Computed values

1. SnCu5Si (P4/mmm): HISS D(E) averaged from about 0.2 eV below to about 0.2 eV above EF 0.234 states/eV per atom